First-principles data

- porous organosilicate glass (SiCOH) with a CH3:Si ratio of 2:3 (Si₂₇C₁₈O₄₅H₅₄ model), reaction Si-O + HCl → Si-Cl + H-O of one molecule with one Si-O bond, in the activated complex formed at one typical bond 1.62 Å long, with 3 O and 1 C around the attacked silicon and 2 Si around the outgoing oxygen at 150° to the bond: r2SCAN+rVV10 (remark: the glass is a bond-switching model) Bader atomic charge Q of the attacked silicon centre 3.04 e, Bader charge q(O) of the leaving atom -1.52 e, QTAIM charge of the molecule's Cl atom -0.73 e, Bader charge on the transferred H atom 0.66 e
- amorphous SiO2 with one OH group to six Si (modelled as Si36O75H6), reaction Si-OH + H2 → Si-H + H2O of one molecule with one Si-OH bond, at one 1.62 Å bond picked for a low transition state, with the attacked Si bonded to 4 O, and the leaving O to 1 H and 1 Si at an angle of 114° to the bond, before the molecule comes: r2SCAN+rVV10 (remark: the glass is a bond-switching model) Bader atomic charge Q of the attacked silicon centre 3.25 e, Bader charge q(O) of the leaving atom -1.46 e
- amorphous hydrogenated silicon carbonitride (a-SiCN:H) containing 39 at.% hydrogen (Si₃₆N₂₂C₂₈H₅₄ model), reaction Si-N + H2S → Si-SH + H-N of one molecule with one Si-N bond, at one 1.73 Å bond picked as typical, with the attacked Si bonded to 2 N and 2 C, and the leaving N to 1 H and 2 Si at angles of 121° and 123° to the bond, with the molecule beside it, before it reacts: r2SCAN+rVV10 (remark: the glass is a bond-switching model) Bader atomic charge Q of the attacked silicon centre 2.97 e, Bader charge q(N) of the leaving atom -2.01 e, QTAIM charge of the molecule's S atom 0.02 e, Bader charge on the transferred H atom 0.00 e
- amorphous SiOCN containing 11 atomic percent hydrogen (modeled as Si₄₀O₄₀N₁₈C₁₀H₁₄), reaction Si-C + H2 → Si-H + H-C of one molecule with one Si-C bond, at one 1.83 Å bond picked as typical, with the attacked Si bonded to 1 O, 1 N and 2 C, and the leaving C to 4 Si at angles of 105°, 107° and 117° to the bond, before the molecule comes: r2SCAN+rVV10 (remark: the glass is a bond-switching model) Bader atomic charge Q of the attacked silicon centre 2.99 e, Bader charge q(C) of the leaving atom -2.84 e